Calculated properties

Within r²SCAN, Y$_3$Au (Pnma) is found to have a theoretical energy gap including spin-orbit interaction of 0.00 eV. Y$_3$Pt$_4$Al$_7$ (C2/m) was studied in r²SCAN, where its theoretical energy gap including spin-orbit interaction equals 0.00 eV. ZnIn3Sn (P21/c) was studied in r²SCAN, where its theoretical energy gap including spin-orbit interaction equals 0.00 eV. Within r2SCAN+rVV10, Ba$_4$SiTeI$_2$ (P2/m) is found to have a theoretical energy gap including spin-orbit interaction of 0.00 eV. Within HSE, Sn$_6$As$_2$Te$_3$S (C2/m) is found to have a theoretical energy gap including spin-orbit interaction of 0.00 eV. Within r²SCAN, MgHfCoNi (F$\bar{4}$3m) is found to have a theoretical energy gap including spin-orbit interaction of 0.00 eV. Within r²SCAN, Ra$_2$CmSbO$_6$ (Fm$\bar{3}$m) is found to have a theoretical energy gap including spin-orbit interaction of 2.50 eV. Ba$_2$Pt$_2$In$_3$Sn (Cm) was studied in r²SCAN, where its theoretical energy gap including spin-orbit interaction equals 0.00 eV. PdTi$_3$Te$_6$ (R$\bar{3}$) was studied in HSE, where its theoretical energy gap including spin-orbit interaction equals 0.00 eV. Within r²SCAN, Au$_5$Ge (C2) is found to have a theoretical energy gap including spin-orbit interaction of 0.00 eV. Within r²SCAN, Rb$_2$KCmF$_6$ (P2$_1$/c) is found to have a theoretical energy gap including spin-orbit interaction of 3.48 eV. Within r²SCAN, NbPt$_2$ (Immm) is found to have a theoretical energy gap including spin-orbit interaction of 0.00 eV. Within r²SCAN, HfPtCuGa (F$\bar{4}$3m) is found to have a theoretical energy gap including spin-orbit interaction of 0.00 eV. PdBiSb (P2$_1$3) was studied in HSE, where its theoretical energy gap including spin-orbit interaction equals 0.00 eV. In2GaSn (P4/mmm) was studied in r²SCAN, where its theoretical energy gap including spin-orbit interaction equals 0.00 eV. PuMg$_2$CrH$_8$ (P$\bar{3}$m1) was studied in r²SCAN, where its theoretical energy gap including spin-orbit interaction equals 0.00 eV.